Computed values

crystal	system	method	remark	result
Mo(110), with half a layer of O in threefold hollows (2×1)	N atom (in C12H30HfN3; bonded to 2 C and Hf; one of 3 alike) of reacted Hf(NEt2)4 (split into C12H30HfN3 (on O) and C4H10N (on Mo)), coverage 0.55 per nm²	r2SCAN+rVV10	other products may be lower	minimum N–C bond length 1.45 angstrom; longest N–C bond length 1.46 angstrom; internuclear distance of the nitrogen-hafnium bond 2.04 angstrom; height h above the top non-H atom of the adsorbate-free slab 2.6 angstrom
clean Rh(111)	N atom (in C2H5N; bonded to 2 C, and to 2 Rh of the surface) of the adsorbed product of the step NMe2* → MeN=CH2* + H* (earlier: NMe2 is adsorbed alone), areal coverage of 1.01 per square nanometer	r2SCAN+rVV10	the product may have lower forms	minimum N–C bond length 1.44 angstrom; longest N–C bond length 1.46 angstrom; r(N_ads–Rh_surf) 2.06 angstrom; height h above the top non-H atom of the adsorbate-free slab 1.7 angstrom
bare, unpassivated (111) Cu2O	N atom (in C5H8N2; bonded to 3 C; one of 2 alike) of reacted 1,3-dimethylimidazol-2-ylidene (turned into C5H8N2O (with O from the slab, with no bond to the surface)), areal coverage of 0.81 per square nanometer	r2SCAN+rVV10	another termination may be more stable; the surface is metastable, as it has a lower form; includes a rearrangement of the slab; other products may be lower	minimum N–C bond length 1.36 angstrom; longest N–C bond length 1.45 angstrom; height h above the top non-H atom of the adsorbate-free slab 2.4 angstrom